{"formula": "Ti2AlN", "sg": "P63/mmc", "case": "Sb substituting for N (SbN)", "xc": "RPBE on r2SCAN geometries", "remark": "not checked against measurements", "solution energy (against bulk Sb and N2) [eV]": 8.78}
{"formula": "niobium disilicide", "sg": "P6222", "case": "Na substituting for Si (NaSi)", "xc": "PBEsol on r2SCAN geometries", "remark": "not checked against measurements", "solution energy (against bulk Na and bulk Si) [eV]": 3.54}
{"formula": "Ta5N6", "sg": "P63/mcm", "case": "Mo on Ta's site, the lowest of the inequivalent sites", "xc": "DFT-r2SCAN", "remark": "not checked against measurements; the ideal crystal is unstable in this method", "solution energy (against bulk Mo and bulk Ta) [eV]": 1.17}
{"formula": "interstitial Y solute atom in hydrogenated amorphous silicon carbonitride SiCN:H (21% H)", "case": "defect charge +2, EF at mid-gap, mean over cells (lowest-energy site in each)", "xc": "HSE06 on r2SCAN geometries", "remark": "not checked against measurements; the glass is a bond-switching model; the guest binds to a flaw of the glass in some cells; the glass settled further in some cells; charge or spin leaves the guest in some cells", "solution energy (against a free Y atom) [eV]": -5.20}
{"formula": "zirconium nitride", "sg": "Fm-3m", "case": "Ga substituting for N (GaN), element-rich limits at μi = μi(pure element) or where a vacancy formation energy reaches zero, other compounds neglected", "xc": "PBEsol on r2SCAN geometries", "remark": "not checked against measurements", "solution energy (Zr-rich, Ga from bulk Ga) [eV]": 3.22, "solution energy (N-rich, Ga from bulk Ga) [eV]": 6.19}
{"formula": "IrAl", "sg": "Pm-3m", "case": "Y substituting for Ir (YIr)", "xc": "RPBE on r2SCAN geometries", "remark": "not checked against measurements; may not be converged with the cell's size", "solution energy (against bulk Y and bulk Ir) [eV]": 3.29}
{"formula": "tantalum diboride", "sg": "P6/mmm", "case": "Ag substituting for Ta (AgTa)", "xc": "DFT-r2SCAN", "remark": "not checked against measurements; the ideal crystal is unstable in this method", "solution energy (against bulk Ag and bulk Ta) [eV]": 4.08}
{"formula": "ScAl", "sg": "Pm-3m", "case": "Au substituting for Sc (AuSc)", "xc": "PBEsol on r2SCAN geometries", "remark": "not checked against measurements", "solution energy (against bulk Au and bulk Sc) [eV]": 0.28}
{"formula": "Ta2AlC", "sg": "P63/mmc", "case": "N bound to the C vacancy, N coordination: 6 Ta, incl. E_f(V_C) vs. elemental C, N source: NH3, H2 released", "xc": "PBEsol on rescaled r2SCAN geometries", "remark": "not checked against measurements", "solution energy (without zero-point energy) [eV]": 0.59, "solution energy (with zero-point energy from r2SCAN) [eV]": 0.18}
{"formula": "AuAl2", "sg": "Fm-3m", "case": "Ni on Au's site, rich limits set by the pure elements or spontaneous vacancies, ignoring other compounds", "xc": "PBEsol on r2SCAN geometries", "remark": "not checked against measurements", "solution energy (Au-rich, Ni from bulk Ni) [eV]": -0.04, "solution energy (Al-rich, Ni from bulk Ni) [eV]": -1.40}
{"formula": "divanadium nitride", "sg": "P-31m", "case": "B bound to the N vacancy, most stable of the inequivalent N sites, B next to 6 V, N vacancy formation counted, B source B2H6 → H2, removed N referenced to pure N", "xc": "RPBE on rescaled r2SCAN geometries", "remark": "not checked against measurements", "solution energy (without zero-point energy) [eV]": 1.76, "solution energy (with zero-point energy from r2SCAN) [eV]": 1.46}
{"formula": "an extra Re atom in amorphous Ti35Al15N50", "case": "relaxed from the largest voids, mean over sites", "xc": "PBEsol on r2SCAN geometries", "remark": "not checked against measurements; a learned potential made the glass", "solution energy (against bulk Re) [eV]": 1.72}
{"formula": "molybdenum mononitride", "sg": "Pnma", "case": "interstitial Br (Br_i), energetically most favorable site, gaseous Br2 as the Br reservoir", "xc": "r2SCAN+rVV10 on rescaled r2SCAN geometries", "remark": "not checked against measurements; the defect's cell may have distorted, which slightly raises its energy; the small cell strains the interstitial, raising its energy", "solution energy (without zero-point energy) [eV]": 7.88, "solution energy (with zero-point energy from r2SCAN) [eV]": 7.92}
{"formula": "zirconium disilicide", "sg": "Cmcm", "case": "Au substituting for Si (AuSi), lowest-energy inequivalent site, rich limits bounded by the elemental phases or spontaneous vacancy formation, competing compounds not considered", "xc": "optB86b-vdW on r2SCAN geometries", "remark": "not checked against measurements", "solution energy (Zr-rich, Au from bulk Au) [eV]": -1.11, "solution energy (Si-rich, Au from bulk Au) [eV]": -0.11}
{"formula": "zirconium", "sg": "P63/mmc", "case": "substitutional Cd (CdZr)", "xc": "RPBE on r2SCAN geometries", "remark": "not checked against measurements", "solution energy (against bulk Cd) [eV]": -0.07}
{"formula": "Rh interstitial in a-Al2SiO5", "case": "defect charge +1, EF at mid-gap, mean over cells (lowest-energy site in each)", "xc": "r2SCAN+rVV10 on r2SCAN geometries", "remark": "not checked against measurements; a learned potential made the glass", "solution energy (against bulk Rh) [eV]": 2.69, "solution energy (against a free Rh atom) [eV]": -3.09}
{"formula": "Ti2CN", "sg": "I41/amd", "case": "Pt substituting for N (PtN), chemically ordered alloy", "xc": "optB86b-vdW on r2SCAN geometries", "remark": "not checked against measurements", "solution energy (against bulk Pt and N2) [eV]": 6.73}
{"formula": "Ag", "sg": "Fm-3m", "case": "Na on Ag's site", "xc": "optB86b-vdW on r2SCAN geometries", "remark": "not checked against measurements", "solution energy (against bulk Na) [eV]": 0.05}
{"formula": "TiAlN2", "sg": "I41/amd", "case": "interstitial P, most stable site, P takes a site of N and pushes that atom out, P next to 3 Al and 3 Ti and 2 N, host N displaced off the lattice sites, P taken from P2 gas", "xc": "DFT-r2SCAN", "remark": "not checked against measurements; the small cell strains the interstitial, raising its energy", "solution energy (without zero-point energy) [eV]": 6.69, "solution energy (with zero-point energy) [eV]": 6.76}
{"formula": "zirconium diboride", "sg": "P6/mmm", "case": "C bound to the Zr vacancy, C (3 B neighbours), off-lattice host B, energy incl. vacancy formation, C delivered from CH4 with H2 released, μ_Zr = pure Zr", "xc": "RPBE on rescaled r2SCAN geometries", "remark": "not checked against measurements", "solution energy (without zero-point energy) [eV]": 9.63, "solution energy (with zero-point energy from r2SCAN) [eV]": 9.09}
{"formula": "ruthenium aluminide", "sg": "Pm-3m", "case": "Ga substituting for Ru (GaRu), element-rich limits at μi = μi(pure element) or where a vacancy formation energy reaches zero, other compounds neglected", "xc": "optB86b-vdW on r2SCAN geometries", "remark": "not checked against measurements", "solution energy (Ru-rich, Ga from bulk Ga) [eV]": 0.45, "solution energy (Al-rich, Ga from bulk Ga) [eV]": -0.81}
{"formula": "niobium monocarbide", "sg": "Fm-3m", "case": "Os substituting for Nb (OsNb)", "xc": "DFT-r2SCAN", "remark": "not checked against measurements", "solution energy (against bulk Os and bulk Nb) [eV]": 3.81}
{"formula": "W2C", "sg": "P-31m", "case": "N trapped at a vacancy of W, N next to 5 W and 2 C, including the vacancy's formation, N taken from NH3 with release of H2, removed W referred to the pure element", "xc": "r2SCAN+rVV10 on rescaled r2SCAN geometries", "remark": "not checked against measurements", "solution energy (without zero-point energy) [eV]": 2.37, "solution energy (with zero-point energy from r2SCAN) [eV]": 1.95}
{"formula": "nickel disilicide", "sg": "Fm-3m", "case": "Os substituting for Si (OsSi)", "xc": "PBEsol on r2SCAN geometries", "remark": "not checked against measurements", "solution energy (against bulk Os and bulk Si) [eV]": 0.75}
{"formula": "RuTi", "sg": "Pm-3m", "case": "Li substituting for Ru (LiRu), element-rich limits at μi = μi(pure element) or where a vacancy formation energy reaches zero, other compounds neglected", "xc": "RPBE on r2SCAN geometries", "remark": "not checked against measurements", "solution energy (Ru-rich, Li from bulk Li) [eV]": 1.78, "solution energy (Ti-rich, Li from bulk Li) [eV]": 0.29}
{"formula": "zirconium carbide", "sg": "Fm-3m", "case": "interstitial Ni (Ni_i)", "xc": "optB86b-vdW on r2SCAN geometries", "remark": "not checked against measurements", "solution energy (against bulk Ni) [eV]": 4.38}
{"formula": "ditantalum nitride", "sg": "P-31m", "case": "interstitial W (W_i)", "xc": "PBEsol on r2SCAN geometries", "remark": "not checked against measurements", "solution energy (against bulk W) [eV]": 7.92}
{"formula": "rhodium aluminide", "sg": "Pm-3m", "case": "Zn substituting for Al (ZnAl)", "xc": "PBEsol on r2SCAN geometries", "remark": "not checked against measurements", "solution energy (against bulk Zn and bulk Al) [eV]": 0.84}
{"formula": "titanium silicon carbide", "sg": "P63/mmc", "case": "In substituting for Ti (InTi), lowest-energy inequivalent site", "xc": "RPBE on r2SCAN geometries", "remark": "not checked against measurements", "solution energy (against bulk In and bulk Ti) [eV]": 4.44}
{"formula": "SnO2 (amorphous)", "case": "one N2 molecule, guest in the most stable position of one cell, its centre 1.36 Å from the nearest atom of the empty glass, nearest guest–host pair N–O at 2.38 Å", "xc": "r2SCAN on r2SCAN+rVV10 geometries", "remark": "not checked against measurements; a learned potential made the glass; bonds of the glass change; for the intact gas, which may also react with the glass", "solution energy (from the free gas, negative if bound) [eV]": 1.88}
{"formula": "palladium silicide", "sg": "P-62m", "case": "Nb substituting for Pd (NbPd), lowest-energy inequivalent site", "xc": "PBEsol on r2SCAN geometries", "remark": "not checked against measurements", "solution energy (against bulk Nb and bulk Pd) [eV]": 0.98}
{"formula": "tantalum carbide", "sg": "Fm-3m", "case": "Ir substituting for C (IrC)", "xc": "optB86b-vdW on r2SCAN geometries", "remark": "not checked against measurements", "solution energy (against bulk Ir and diamond) [eV]": 4.90}